First-principles data

DFT (r2SCAN) gives PdBaSbO6 (P312) a lattice constant a of 5.254 Å, a lattice constant c of 5.840 Å, a density of 5.489 g/cm³ and a mean distance to the nearest neighbour of 2.059 Å.
hybrid DFT (HSE06) predicts that hexagonal ordered LiBaSb$_{0.5}$As$_{0.5}$ (P$\bar{6}$m2) has a calculated smallest direct gap of 1.407 eV.
DFT (r2SCAN) predicts that rhombohedral ordered Mg$_{0.6}$Zn$_{0.4}$O (R$\bar{3}$m) ((0001) biaxial strain, ε = -0.8%) has a strain normal to the (0001) plane of 0.433 %.
r2SCAN+D3(BJ)-ATM predicts that monoclinic ordered Cs$_{0.5}$K$_{1.5}$AuBi (Pm) (remark: doubtful) has a mean electronic relative permittivity of 7.700 and a long-wavelength refractive index (mean over directions) of 2.775.
SCAN+rVV10 gives YMn2Ga2C (P4/mmm) a net magnetic moment of 0.89 μB per atom.
DFT (r2SCAN) gives cubic RhPtAl$_2$ (Fm$\bar{3}$m) a volume of 13.8 Å³ per atom.
r2SCAN+D3(BJ) predicts that NaLi5O6 (Cm) has a hole mass (harmonic mean over directions) of 2.983 m_e.
PBE0 gives In2Ga2Se2STe (Cm) (remark: doubtful: it includes the strain energy of another functional's geometry) an energy of mixing from In2Ga2Se3Te and In2Ga2S3Te in the Cm structure of 10.30 meV/atom.